First-principles data

A neutral P vacancy defect in Ga₂InPSb₂ (P3m1) (24-atom supercell) was studied in PBE, where its electronic density of states near the Fermi level (within about 0.4 eV) equals 0.207 states/eV per atom.

Neutral antisite Hf on the Ti sublattice (site 1 of 2) in CHf₂N₄Ti₃ (R3̄m) (40-atom supercell) was studied in PBEsol, where its electronic density of states near the Fermi level (within about 0.4 eV) equals 0.341 states/eV per atom.

Within rev-vdW-DF2, pyrite-type platinum diantimonide is found to have an electronic density of states near the Fermi level (within about 0.4 eV) of 0.164 states/eV per atom.

Within rev-vdW-DF2, an In atom occupying a Ge lattice site (site 3 of 6) in CGe₆Si (P3m1) (1 in every 24 substituted) is found to have an electronic density of states near the Fermi level (within about 0.4 eV) of 0.133 states/eV per atom.

CGe₂Si₃ (P3m1) was studied in GFN1-xTB (tight binding), where its electronic density of states near the Fermi level (within about 0.4 eV) equals 0.107 states/eV per atom.

O substituting for N (site 2 of 5) in Zr8C3N5 (Cm) (10% O) was studied in vdW-DF2, where its electronic density of states near the Fermi level (within about 0.4 eV) equals 0.278 states/eV per atom.

AlMo₂N₃ (R32) was studied in PBEsol, where its electronic density of states near the Fermi level (within about 0.4 eV) equals 0.228 states/eV per atom.

Neutral antisite Hf on the Nb sublattice in C₃HfNbTa (I4mm) (30-atom supercell) was studied in LDA, where its electronic density of states near the Fermi level (within about 0.4 eV) equals 0.300 states/eV per atom.